Computed values

## TaC in Fm-3m, No. 225, in shear on (111) along [11-2], other stresses relaxed
r2SCAN results
remark: this method missed its lab check; in r2SCAN an instability sets in before the peak
ideal shear strength τ_max (first peak of true stress vs. strain): 59.3 GPa
theoretical shear strength normalised by the shear modulus: 0.221

## PtSi in Pnma, MnP-type structure, axes b < a < c, in shear on (010) along [100], other stresses relaxed
r2SCAN results
remark: this method missed its lab check; in r2SCAN the structure is unstable, or nearly so, even before it's strained; another distortion may set in much earlier; the structure may change to another form before the highest stress; earlier instabilities weren't tested; the crystal gives way abruptly
ideal shear strength τ_max (first peak of true stress vs. strain): 7.83 GPa

## Si2N2O in Cmc21, No. 36, sinoite structure, axes c < b < a, in shear on (001) along [110], other stresses relaxed
RPBE results
remark: the same calculation in r2SCAN missed its lab check
ideal shear strength τ_max (first peak of true stress vs. strain): 17.9 GPa

## Mo5Si3 in I4/mcm, No. 140, W5Si3-type structure, in shear on (110) along [001], other stresses relaxed
PBEsol results
remark: the same calculation in r2SCAN missed its lab check
ideal shear strength τ_max (first peak of true stress vs. strain): 17.0 GPa